Sc3Te4 in Cmmm by r²SCAN+rVV10 => n(Sc 3d) per atom summed over filled states 1.8, mean energy of the filled scandium 3d states measured from the Fermi level -3.09 eV, n(Te 5s) per atom summed over filled states 1.7, mean energy of the filled tellurium 5s states measured from the Fermi level -11.95 eV, n(Te 5p) per atom summed over filled states 4.6, mean energy of the filled tellurium 5p states measured from the Fermi level -3.56 eV
Ca4AuBi in P21/m by r²SCAN => n(Au 5d) per atom summed over filled states 9.8, mean energy of the filled gold 5d states measured from the Fermi level -4.81 eV, n(Bi 6s) per atom summed over filled states 1.9, mean energy of the filled bismuth 6s states measured from the Fermi level -11.10 eV, n(Bi 6p) per atom summed over filled states 4.9, mean energy of the filled bismuth 6p states measured from the Fermi level -2.64 eV
AuGeMg2 in P4/mmm by r²SCAN => n(Au 5d) per atom summed over filled states 9.8, mean energy of the filled gold 5d states measured from the Fermi level -5.17 eV, n(Ge 4s) per atom summed over filled states 1.8, mean energy of the filled germanium 4s states measured from the Fermi level -8.42 eV, n(Ge 4p) per atom summed over filled states 3.8, mean energy of the filled germanium 4p states measured from the Fermi level -3.06 eV
CdCsH6Rh in P312 by r²SCAN => n(Cs 5p) per atom summed over filled states 6.0, mean energy of the filled cesium 5p states measured from the valence band edge -8.07 eV, n(Rh 4d) per atom summed over filled states 8.4, mean energy of the filled rhodium 4d states measured from the valence band edge -1.58 eV, n(Cd 4d) per atom summed over filled states 10, mean energy of the filled cadmium 4d states measured from the valence band edge -7.29 eV
LuO9Ru3 in P2_1/m by r²SCAN => n(Lu 5d) per atom summed over filled states 1.1, mean energy of the filled lutetium 5d states measured from the valence band edge -4.38 eV, n(Lu 4f) per atom summed over filled states 14, mean energy of the filled lutetium 4f states measured from the valence band edge -3.01 eV, n(Ru 4d) per atom summed over filled states 5.6, mean energy of the filled ruthenium 4d states measured from the valence band edge -4.47 eV
Ge6PdYb2 in Cmce by r²SCAN => n(Yb 5d) per atom summed over filled states 1.9, mean energy of the filled ytterbium 5d states measured from the Fermi level -3.90 eV, n(Yb 4f) per atom summed over filled states 13.7, mean energy of the filled ytterbium 4f states measured from the Fermi level -0.28 eV, n(Pd 4d) per atom summed over filled states 9.2, mean energy of the filled palladium 4d states measured from the Fermi level -3.89 eV
Y3RhPt2In2Sn in Amm2 by r²SCAN => n(Y 4d) per atom summed over filled states 2.0, mean energy of the filled yttrium 4d states measured from the Fermi level -2.57 eV, n(Rh 4d) per atom summed over filled states 8.5, mean energy of the filled rhodium 4d states measured from the Fermi level -2.29 eV, n(Pt 5d) per atom summed over filled states 9.0, mean energy of the filled platinum 5d states measured from the Fermi level -3.38 eV
LiCo(CO3)2·4H2O in Cc by r²SCAN+U+rVV10 => n(O 2p) per atom summed over filled states 4.8, mean energy of the filled oxygen 2p states measured from the valence band edge -3.47 eV
Au3GaSn in P2_1/m by r²SCAN => n(Sn 5s) per atom summed over filled states 1.6, mean energy of the filled tin 5s states measured from the Fermi level -7.39 eV, n(Sn 5p) per atom summed over filled states 2.7, mean energy of the filled tin 5p states measured from the Fermi level -3.78 eV
Bi5Gd9O5 in P4/n by r²SCAN => n(Gd 5d) per atom summed over filled states 1.7, mean energy of the filled gadolinium 5d states measured from the Fermi level -3.89 eV, n(Gd 4f) per atom summed over filled states 7.1, mean energy of the filled gadolinium 4f states measured from the Fermi level -6.25 eV, n(Bi 6s) per atom summed over filled states 1.6, mean energy of the filled bismuth 6s states measured from the Fermi level -11.39 eV
Au4LaMgSc2 in R-3m by r²SCAN => n(Au 5d) per atom summed over filled states 9.6, mean energy of the filled gold 5d states measured from the Fermi level -5.12 eV
Sr4Y3F17 in P1 by r²SCAN => n(Y 4d) per atom summed over filled states 0.9, mean energy of the filled yttrium 4d states measured from the valence band edge -2.97 eV, n(F 2p) per atom summed over filled states 5.7, mean energy of the filled fluorine 2p states measured from the valence band edge -2.00 eV